First-principles data

At the r2SCAN level, an oxygen–germanium defect pair (O_{C}–Ge_{Si}) in 4H-SiC (4H polytype, charge state +2, C_3v symmetry) shows a mean O–Si distance (defect O to 3 Si neighbours) of 1.939 angstrom and a net spin magnetic moment of 0 μ_B.